We ran GGA-PBE on the TiSi(010) surface in Cmmm, No. 65 (6.3 Å film) and found that its surface formation energy is 1.1 J m⁻². When the (100) surface of TiSnO4 in I-4m2 (3.8 Å film) is calculated with GGA-PBEsol, the surface formation energy is 0.7 J m⁻². Experiment gives Co (Fm-3m) a mean surface energy of 2.282 J/m² (high temperature, near melting point). When the (111) surface of Co in Fm-3m (12.0 Å film) is calculated with MEAM (force field), the surface formation energy is 2.1 J m⁻². When the ScInAlN₃(112̄0) surface in P3m1, No. 156 (4.7 Å film) is calculated with GGA-PBE (remark: doubtful: it includes the strain energy of another functional's geometry), the surface formation energy is 2.3 J m⁻². When the TaOs₂Al(110) surface in Fm3̄m, No. 225 (4.4 Å film) is calculated with GGA-PBE (remark: doubtful: it includes the strain energy of another functional's geometry), the surface formation energy is 2.6 J m⁻². We ran r²SCAN on the Ge₂SiC(112̄0) surface in P3m1, No. 156 (7.0 Å film) (remark: doubtful: it includes the strain energy of another functional's geometry) and found that its surface formation energy is 0.5 J m⁻². We ran optB86b-vdW on the Nb₂WMo₂(0001) surface in R3̄m, No. 166 (9.2 Å film) (remark: doubtful: it includes the strain energy of another functional's geometry) and found that its surface formation energy is 3.6 J m⁻². We ran GGA-PBE on the MoGeSi(100) surface in I4mm, No. 107 (4.9 Å film) (remark: doubtful: it includes the strain energy of another functional's geometry) and found that its surface formation energy is 2.2 J m⁻². When the Pt2Mo-type VNi₂(001) surface (11.3 Å film) is calculated with GGA-PBEsol, the surface formation energy is 3.0 J m⁻². We ran PET-OMat-S (machine-learned potential) on the FePt₂Ni(110) surface in P4/mmm, No. 123 (7.7 Å film) and found that its surface formation energy is 2.1 J m⁻². We ran GGA-PBEsol on the Sc₂InN₃(100) surface in C2/m, No. 12 (4.8 Å film) and found that its surface formation energy is 2.4 J m⁻². We ran MACE-MPA-0 (machine-learned potential) on the CrB(001) surface in Cmcm, No. 63 (5.8 Å film) and found that its surface formation energy is 3.5 J m⁻². When the ordered NbAs₀.₅P₀.₅(010) surface in Imm2, No. 44 (6.8 Å film) is calculated with GGA-PBE (remark: doubtful: it includes the strain energy of another functional's geometry), the surface formation energy is 2.4 J m⁻². We ran SevenNet-0 (machine-learned potential) on the Nb₂Mn(0001) surface in P3̄m1, No. 164 (14.2 Å film) and found that its surface formation energy is 2.2 J m⁻². We ran GGA-PBEsol on the (110) surface of NbAs in I41md (3.6 Å film) and found that its surface formation energy is 2.0 J m⁻². We ran rev-vdW-DF2 on the ZrN(101̄0) surface in P6₃/mmc, No. 194 (13.8 Å film) (remark: doubtful: it includes the strain energy of another functional's geometry) and found that its surface formation energy is 2.4 J m⁻².